F-43m GaAs(110) on I-42d ZnSiAs2(110) was studied in r2SCAN+rVV10 with HSE06 band edges, where its valence offset (film less substrate) equals 0.167 eV and its conduction offset (film less substrate) equals -0.221 eV.